Compound	Symmetry	System	Functional	Remark	Result
Cd<sub>6</sub>Zn<sub>4</sub>S<sub>6</sub>TeSe<sub>3</sub>	P1, triclinic	-	GGA-PBEsol	-	volume 24 A^3/atom
InAlPAs(11-20) surface	R3m, rhombohedral	4.1 Å film	r2SCAN+rVV10	doubtful: it includes the strain energy of another functional's geometry	surface energy γ 0.7 J m-2